First-principles data

Formula & Symmetry & Case & Theory & Near-Fermi-level density of states (DOS, window half-width ≈ 0.4 eV) [states/eV per atom] \\
\hline
Au3CuSn4 & Pmma & +3% uniaxial strain along [001] & revPBE & 0.361 \\
Pb$_{6}$C$_{5}$Ge & Pmm2, orthorhombic & - & optB86b-vdW & 0.122 \\